Computed values

clean copper (111) surface, reaction HfCp(NMe2)3 → C11H22HfN3* + H* (by C-H scission; HfCp(NMe2)3 = (cyclopentadienyl)tris(dimethylamido)hafnium) at a full inhibitor layer of octylphosphonic acid (bound by OctPO3H2 → PC8H18O3* + ½ H2; 5.4 per nm²), less one molecule per cell,, 1.48 nm² cell, gas at 10 Pa / transition-state theory on rev-vdW-DF2//r²SCAN+rVV10 (remark: not checked against measurements; a surface atom is drawn up, over an unknown barrier; from a constrained structure, not a true saddle; its electronic state is in doubt; the reference layer relaxed to a lower form; with estimated vibrations) / log10 of the forward rate constant from the adsorbed state (s⁻¹) at 250 °C -31.7
β-Si3N4(0001) with 6.0 OH and 6.0 NH per nm², carrying the product of Mo(cht)(CO)3 → Mo(cht)(CO)2* + CO, reaction Mo(cht)(CO)2* + H2 → MoH(CO)2(cht·H)*, 1.50 nm² cell / r²SCAN+rVV10 (remark: not checked against measurements; the precursor's own reaction is doubtful; the slab has a lower form) / reaction energy from the separated reactants to the adsorbed products 0.97 eV